First-principles data

monoclinic hafnia (P21/c, no. 14), defect pair of a Sn atom occupying a Hf lattice site and a C atom occupying an O lattice site, O site with Hf coordination number 3 and average bond distance 2.08 Å, supercell moment 1 μB for charge +3, 0 μB for charge +2 by DD-r²SCAN (remark: it has rearranged away from the named sites; one charge is never the lowest (negative U); the host also self-traps holes; such values missed their lab check) -> full width at half maximum of the emission band at 0 K for hole capture at charge +2 0.54 eV